Calculated properties

## single Ru adatom on Ru(0001) with a 3:1 Ru:Pb mixed surface layer
transition-state theory on r2SCAN+rVV10 with PBEsol's prefactor results
remark: not checked against measurements; the adatom is metastable, as it's lower once it enters or rearranges the surface; the program warned about an electronic state; the slab's magnetism may be an artefact; the added element's arrangement is assumed
hopping rate per path in the easiest direction at 25 °C: 0.00012 s⁻¹
hopping rate per path in the easiest direction at 100 °C: 0.26 s⁻¹
hopping rate per path in the easiest direction at 250 °C: 1600 s⁻¹
hopping rate per path in the easiest direction at 400 °C: 200000 s⁻¹

## Co/Mo(100) (single adatom)
transition-state theory on r2SCAN+rVV10 with PBEsol's prefactor results
remark: this method missed its lab check on barriers; functionals disagree on its spin; the slab's magnetism may be an artefact
hopping rate per path in the easiest direction at 25 °C: 0.00049 s⁻¹
hopping rate per path in the easiest direction at 100 °C: 0.75 s⁻¹
hopping rate per path in the easiest direction at 250 °C: 3200 s⁻¹
hopping rate per path in the easiest direction at 400 °C: 330000 s⁻¹

## single Zn adatom on a (1×1) Zn monolayer on Cu(100)
transition-state theory on PBEsol with r2SCAN+rVV10's prefactor results
remark: not checked against measurements; the added element's arrangement is assumed
hopping rate per path in the easiest direction at 25 °C: 3.3e+08 s⁻¹
hopping rate per path in the easiest direction at 100 °C: 2.2e+09 s⁻¹
hopping rate per path in the easiest direction at 250 °C: 1.9e+10 s⁻¹
hopping rate per path in the easiest direction at 400 °C: 6.2e+10 s⁻¹

## lone Cu adatom on W(110) with Cu substituting for one in four surface-layer atoms
transition-state theory on PBEsol with r2SCAN+rVV10's prefactor results
remark: not checked against measurements; the added element's arrangement is assumed
hopping rate per path in the easiest direction at 25 °C: 59000 s⁻¹
hopping rate per path in the easiest direction at 100 °C: 2e+06 s⁻¹
hopping rate per path in the easiest direction at 250 °C: 1.1e+08 s⁻¹
hopping rate per path in the easiest direction at 400 °C: 1.1e+09 s⁻¹

## single Mo adatom on the Ta(110) surface whose outermost layer is one-quarter Al
transition-state theory on RPBE with r2SCAN+rVV10's prefactor results
remark: not checked against measurements; the added element's arrangement is assumed
hopping rate per path in the easiest direction at 25 °C: 2.8e-09 s⁻¹
hopping rate per path in the easiest direction at 100 °C: 5.6e-05 s⁻¹
hopping rate per path in the easiest direction at 250 °C: 4.4 s⁻¹
hopping rate per path in the easiest direction at 400 °C: 2300 s⁻¹

## one Au adatom on TiN(111) fully covered with NH at the bulk-continuation N sites
transition-state theory on RPBE with r2SCAN+rVV10's prefactor results
remark: the same calculation in r2SCAN+rVV10 missed its lab check on barriers; an idealized termination; only a scale, as the barrier is under 3 kT
hopping rate per path in the easiest direction at 25 °C: 3.6e+11 s⁻¹
hopping rate per path in the easiest direction at 100 °C: 4e+11 s⁻¹
hopping rate per path in the easiest direction at 250 °C: 4.4e+11 s⁻¹
hopping rate per path in the easiest direction at 400 °C: 4.7e+11 s⁻¹

## W/Rh(100) (single adatom)
transition-state theory on PBEsol with r2SCAN+rVV10's prefactor results
remark: the same calculation in r2SCAN+rVV10 missed its lab check on barriers; the adatom is metastable, as it's lower once it enters or rearranges the surface
hopping rate per path in the easiest direction at 25 °C: 1.3e-15 s⁻¹
hopping rate per path in the easiest direction at 100 °C: 3.9e-10 s⁻¹
hopping rate per path in the easiest direction at 250 °C: 0.00068 s⁻¹
hopping rate per path in the easiest direction at 400 °C: 2.0 s⁻¹

## O/graphene (single adatom)
transition-state theory on r2SCAN+rVV10 results
remark: this method missed its lab check on barriers
hopping rate per path in the easiest direction at 25 °C: 0.95 s⁻¹
hopping rate per path in the easiest direction at 100 °C: 530 s⁻¹
hopping rate per path in the easiest direction at 250 °C: 740000 s⁻¹
hopping rate per path in the easiest direction at 400 °C: 4.2e+07 s⁻¹

## single Os atom adsorbed on monolayer MoS$_{2}$
transition-state theory on HSE06//r2SCAN+rVV10 with r2SCAN+rVV10's prefactor results
remark: the same calculation in r2SCAN+rVV10 missed its lab check on barriers
hopping rate per path in the easiest direction at 25 °C: 1e-10 s⁻¹
hopping rate per path in the easiest direction at 100 °C: 5e-06 s⁻¹
hopping rate per path in the easiest direction at 250 °C: 1.1 s⁻¹
hopping rate per path in the easiest direction at 400 °C: 980 s⁻¹

## single Ru adatom on bare CoSi2(111), ending in a Si-Co-Si trilayer
transition-state theory on r2SCAN+rVV10 results
remark: this method missed its lab check on barriers; functionals disagree on its spin
hopping rate per path in the easiest direction at 25 °C: 3.4e-26 s⁻¹
hopping rate per path in the easiest direction at 100 °C: 1.7e-18 s⁻¹
hopping rate per path in the easiest direction at 250 °C: 1e-09 s⁻¹
hopping rate per path in the easiest direction at 400 °C: 7.4e-05 s⁻¹

## Sn/Ag(111) (single adatom)
transition-state theory on RPBE with r2SCAN+rVV10's prefactor results
remark: the same calculation in r2SCAN+rVV10 missed its lab check on barriers; only a scale, as the barrier is under 3 kT
hopping rate per path in the easiest direction at 25 °C: 2.7e+11 s⁻¹
hopping rate per path in the easiest direction at 100 °C: 3.6e+11 s⁻¹
hopping rate per path in the easiest direction at 250 °C: 5.2e+11 s⁻¹
hopping rate per path in the easiest direction at 400 °C: 6.3e+11 s⁻¹

## single Ir adatom on Ir(111) with a 3:1 Ir:Ge mixed surface layer
transition-state theory on RPBE with r2SCAN+rVV10's prefactor results
remark: not checked against measurements; the adatom is metastable, as it's lower once it enters or rearranges the surface; the adatom is partly embedded, or the surface buckles under it; the added element's arrangement is assumed
hopping rate per path in the easiest direction at 25 °C: 46000 s⁻¹
hopping rate per path in the easiest direction at 100 °C: 1.8e+06 s⁻¹
hopping rate per path in the easiest direction at 250 °C: 1.2e+08 s⁻¹
hopping rate per path in the easiest direction at 400 °C: 1.2e+09 s⁻¹

## C/GaN(10$\bar{1}$0) (single adatom, bare surface)
transition-state theory on PBEsol with r2SCAN+rVV10's prefactor results
remark: the same calculation in r2SCAN+rVV10 missed its lab check on barriers; the adatom is metastable, as it's lower once it enters or rearranges the surface; the prefactor is assumed, and may be tenfold off
hopping rate per path in the easiest direction at 25 °C: 1e-27 s⁻¹
hopping rate per path in the easiest direction at 100 °C: 9.9e-20 s⁻¹
hopping rate per path in the easiest direction at 250 °C: 1.3e-10 s⁻¹
hopping rate per path in the easiest direction at 400 °C: 1.5e-05 s⁻¹

## isolated Bi_ad on θ-TaN(0001) (clean, Ta termination)
transition-state theory on RPBE with rev-vdW-DF2's prefactor results
remark: the same calculation in r2SCAN+rVV10 missed its lab check on barriers
hopping rate per path in the easiest direction at 25 °C: 260000 s⁻¹
hopping rate per path in the easiest direction at 100 °C: 6e+06 s⁻¹
hopping rate per path in the easiest direction at 250 °C: 2.2e+08 s⁻¹
hopping rate per path in the easiest direction at 400 °C: 1.6e+09 s⁻¹

## a single Cu adatom on Co(0001) with Ni in a quarter of its top layer
transition-state theory on r2SCAN+rVV10 with RPBE's prefactor results
remark: not checked against measurements; the added element's arrangement is assumed; only a scale, as the barrier is under 3 kT
hopping rate per path in the easiest direction at 25 °C: 7.8e+10 s⁻¹
hopping rate per path in the easiest direction at 100 °C: 1.4e+11 s⁻¹
hopping rate per path in the easiest direction at 250 °C: 2.8e+11 s⁻¹
hopping rate per path in the easiest direction at 400 °C: 4.1e+11 s⁻¹

## one Al atom adsorbed on Si(111) with each topmost Si atom capped by a single Cl
transition-state theory on HSE06//r2SCAN+rVV10 with r2SCAN+rVV10's prefactor results
remark: the same calculation in r2SCAN+rVV10 missed its lab check on barriers; the program warned about an electronic state; may depend on the cell and k-mesh
hopping rate per path in the easiest direction at 25 °C: 1.1e+10 s⁻¹
hopping rate per path in the easiest direction at 100 °C: 3.2e+10 s⁻¹
hopping rate per path in the easiest direction at 250 °C: 1.2e+11 s⁻¹

## Co/Al(111) (single adatom)
transition-state theory on RPBE with r2SCAN+rVV10's prefactor results
remark: the same calculation in r2SCAN+rVV10 missed its lab check on barriers; functionals disagree on its spin; only a scale, as the barrier is under 3 kT
hopping rate per path in the easiest direction at 400 °C: 2.3e+11 s⁻¹

## Cu/InAs(110) (single adatom, bare surface)
transition-state theory on HSE06//r2SCAN+rVV10 with r2SCAN+rVV10's prefactor results
remark: the same calculation in r2SCAN+rVV10 missed its lab check on barriers; the adatom is metastable, as it's lower once it enters or rearranges the surface; the prefactor is assumed, and may be tenfold off
hopping rate per path in the easiest direction at 25 °C: 1e+06 s⁻¹
hopping rate per path in the easiest direction at 100 °C: 1.8e+07 s⁻¹
hopping rate per path in the easiest direction at 250 °C: 4.9e+08 s⁻¹
hopping rate per path in the easiest direction at 400 °C: 3.1e+09 s⁻¹

## a single Ir adatom on bare TaC(100)
transition-state theory on r2SCAN+rVV10 results
remark: this method missed its lab check on barriers
hopping rate per path in the easiest direction at 25 °C: 100 s⁻¹
hopping rate per path in the easiest direction at 100 °C: 8700 s⁻¹
hopping rate per path in the easiest direction at 250 °C: 1.3e+06 s⁻¹
hopping rate per path in the easiest direction at 400 °C: 2.2e+07 s⁻¹

## a single Cu adatom on bare wurtzite ZnO(10-10)
transition-state theory on r2SCAN+rVV10 results
remark: this method missed its lab check on barriers; a lower route may have been missed
hopping rate per path in the easiest direction at 25 °C: 1.4e+06 s⁻¹
hopping rate per path in the easiest direction at 100 °C: 2.7e+07 s⁻¹
hopping rate per path in the easiest direction at 250 °C: 7.9e+08 s⁻¹
hopping rate per path in the easiest direction at 400 °C: 5.1e+09 s⁻¹

## a single W adatom on bare ZrN(100)
transition-state theory on r2SCAN+rVV10 results
remark: this method missed its lab check on barriers; the program warned about an electronic state
hopping rate per path in the easiest direction at 25 °C: 3.1e-17 s⁻¹
hopping rate per path in the easiest direction at 100 °C: 2e-11 s⁻¹
hopping rate per path in the easiest direction at 250 °C: 8.3e-05 s⁻¹
hopping rate per path in the easiest direction at 400 °C: 0.39 s⁻¹

## a single Ag adatom on Ni(111)
transition-state theory on RPBE results
remark: the same calculation in r2SCAN+rVV10 missed its lab check on barriers; only a scale, as the barrier is under 3 kT
hopping rate per path in the easiest direction at 25 °C: 1.9e+11 s⁻¹
hopping rate per path in the easiest direction at 100 °C: 2.7e+11 s⁻¹
hopping rate per path in the easiest direction at 250 °C: 3.9e+11 s⁻¹
hopping rate per path in the easiest direction at 400 °C: 4.9e+11 s⁻¹

## single Co atom adsorbed on monolayer WS$_{2}$
transition-state theory on PBEsol with r2SCAN+rVV10's prefactor results
remark: the same calculation in r2SCAN+rVV10 missed its lab check on barriers
hopping rate per path in the easiest direction at 25 °C: 8.6e-05 s⁻¹
hopping rate per path in the easiest direction at 100 °C: 0.20 s⁻¹
hopping rate per path in the easiest direction at 250 °C: 1400 s⁻¹
hopping rate per path in the easiest direction at 400 °C: 180000 s⁻¹

## Mo/Au(111) (single adatom)
transition-state theory on PBEsol with r2SCAN+rVV10's prefactor results
remark: the same calculation in r2SCAN+rVV10 missed its lab check on barriers; only a scale, as the barrier is under 3 kT
hopping rate per path in the easiest direction at 25 °C: 1.4e+11 s⁻¹
hopping rate per path in the easiest direction at 100 °C: 2.3e+11 s⁻¹
hopping rate per path in the easiest direction at 250 °C: 4.2e+11 s⁻¹
hopping rate per path in the easiest direction at 400 °C: 5.7e+11 s⁻¹